Computed values

According to r2SCAN meta-GGA, a (100) slab of magnesium cadmium sulfide (MgCd2S3) [Pmn21, #31] (8.2 Å thick film) has a surface energy of 0.52 J/m².
According to MEAM (force field), a (100) slab of Fe-Co-Ni compound Fe2CoNi [I-4m2, #119] (5.2 Å thick film) has a surface energy of 2.32 J/m².
According to GGA-PBE, the (100) surface of ScBN2 [C2/m] (10.1 Å film) has a surface energy of 1.56 J/m².
At the GGA-PBEsol level, a (110) slab of cubic tantalum monocarbide (12.6 Å thick film) shows a surface energy of 3.62 J/m². As measured, TaC (phase not stated) has a mean surface energy of 1.29 J/m² (1373 K).
At the PBE+D3 level, a (11-20) slab of ordered Mg0.5Zn0.5O [P3m1, #156] (4.9 Å thick film) (remark: doubtful: it includes the strain energy of another functional's geometry) shows a surface energy of 1.59 J/m².
At the SevenNet-l3i5 (machine-learned potential) level, a (001) slab of tetragonal tungsten disilicide (15.7 Å thick film) shows a surface energy of 1.82 J/m².
At the DFT-LDA level, a (001) slab of CrB-type nickel monoboride (10.4 Å thick film) (remark: doubtful: it includes the strain energy of another functional's geometry) shows a surface energy of 3.00 J/m².
At the GGA-PBEsol level, a (001) slab of Hf2 N2 O1 [C2/c, #15] (7.2 Å thick film) shows a surface energy of 1.35 J/m².
At the PET-OMat-S (machine-learned potential) level, a (010) slab of Ti-Mo-Al compound TiMoAl6 [C2/m, #12] (7.6 Å thick film) shows a surface energy of 1.74 J/m².
At the PW91 level, a (110) slab of silver selenide (AgSe) [F-43m, #216] (10.5 Å thick film) (remark: doubtful: it includes the strain energy of another functional's geometry) shows a surface energy of 0.25 J/m².
At the rigid-ion Morse (force field) level, a (001) slab of stishovite (silicon dioxide) [P42/mnm, #136] (12.1 Å thick film) shows a surface energy of 2.40 J/m². Experimentally, SiO2 (phase not stated) has a mean surface energy of 0.287 J/m².
According to PET-OMat-S (machine-learned potential), a (11-20) slab of barium hafnium sulfide [P3m1, #156] (4.4 Å thick film) has a surface energy of 0.05 J/m².
According to GGA-PBE, a (110) slab of Ni-In compound NiIn4 [Ccce, #68] (5.4 Å thick film) (remark: doubtful: it includes the strain energy of another functional's geometry) has a surface energy of 0.46 J/m².
According to PBE+D3(BJ), a (11-20) slab of gallium aluminum oxide (GaAlO3) [R3c, #161] (9.8 Å thick film) (remark: doubtful: it includes the strain energy of another functional's geometry) has a surface energy of 2.00 J/m².
At the PET-OMat-S (machine-learned potential) level, a (11-20) slab of Ag-Ru compound AgRu [P-6m2, #187] (4.0 Å thick film) shows a surface energy of 1.51 J/m².
At the SevenNet-0 (machine-learned potential) level, a (110) slab of Mn-Fe-Pd-Ni compound MnFePdNi [P4mm, #99] (7.6 Å thick film) shows a surface energy of 1.21 J/m².
At the GGA-PBE level, the (010) surface of HfTiSi2 [Pmc21] (10.3 Å film) shows a surface energy of 2.35 J/m².
At the GGA-PBE level, a (100) slab of ordered W0.5Mo0.5Si2 [Cmmm, #65] (4.6 Å thick film) shows a surface energy of 2.17 J/m².
At the PBE+rVV10L level, a (110) slab of scandium tantalum gallium arsenide (ScTaGa2As2) [F222, #22] (4.4 Å thick film) (remark: doubtful: it includes the strain energy of another functional's geometry) shows a surface energy of 0.94 J/m².
According to GGA-PBE, a (11-20) slab of ordered In0.5Ga0.5N [R3m, #160] (10.1 Å thick film) (remark: doubtful: it includes the strain energy of another functional's geometry) has a surface energy of 1.28 J/m².
At the ADP (force field) level, a (0001) slab of hexagonal close-packed nickel (6.1 Å thick film) shows a surface energy of 1.92 J/m². Experimentally, Ni (Fm-3m) has a mean surface energy of 2.28 J/m² (crystal-vapor).
According to WC, a (100) slab of copper aluminum hydride (CuAlH4) [Cmmm, #65] (5.9 Å thick film) (remark: doubtful: it includes the strain energy of another functional's geometry) has a surface energy of 0.90 J/m².
According to MACE-MPA-0 (machine-learned potential), a (11-20) slab of lead silicide (PbSi9) [R3m, #160] (5.9 Å thick film) has a surface energy of 1.00 J/m².
According to PET-OMat-S (machine-learned potential), a (001) slab of rocksalt zirconium monocarbide [Fm-3m, #225] (14.1 Å thick film) has a surface energy of 1.56 J/m². As measured, ZrC (Fm-3m) has a mean surface energy of 0.9 J/m².
At the GGA-PBEsol level, the (010) surface of Ru2PAs [Pmc21] (19.5 Å film) (remark: doubtful: it includes the strain energy of another functional's geometry) shows a surface energy of 2.28 J/m².
According to revTPSS, the (110) surface of CsKSe [F-43m] (8.5 Å film) (remark: doubtful: it includes the strain energy of another functional's geometry) has a surface energy of 0.17 J/m².
According to MACE-MPA-0 (machine-learned potential), a (100) slab of potassium lanthanum titanium oxide (KLaTi2O6) [I-42m, #121] (10.9 Å thick film) has a surface energy of 0.71 J/m².
According to DFT-LDA, a (111) slab of L12-ordered PtFe3 (4.3 Å thick film) (remark: doubtful: it includes the strain energy of another functional's geometry) has a surface energy of 2.49 J/m².
According to GGA-PBEsol, a (11-20) slab of WC-type niobium mononitride [P-6m2, #187] (4.4 Å thick film) has a surface energy of 3.25 J/m².
According to revPBE, a (010) slab of Ge1 N2 O1 Si1 [Cc, #9] (11.2 Å thick film) (remark: doubtful: it includes the strain energy of another functional's geometry) has a surface energy of 1.63 J/m².
At the r2SCAN meta-GGA level, a (001) slab of Ni-Al compound NiAl2 [Immm, #71] (12.0 Å thick film) (remark: doubtful: it includes the strain energy of another functional's geometry) shows a surface energy of 1.83 J/m².
According to PW91, the (10-10) surface of AuFeTe2 [P-3m1] (10.7 Å film) (remark: doubtful: it includes the strain energy of another functional's geometry) has a surface energy of 0.46 J/m².